Calculated properties

DFT (r2SCAN) predicts that SrRh2P2 (space group P3221) (remark: without LO-TO splitting) has an ω_max(Γ) of 447 cm-1.